DFT results

Task: estimate the r2SCAN with HSE06 band edges result for O vacancy in Mg3(BO3)2 (space group Pnnm) (site 8h at 0.2 0.7 0.36).
Answer: emission FWHM at room temperature for electron capture in charge state +1 0.99 eV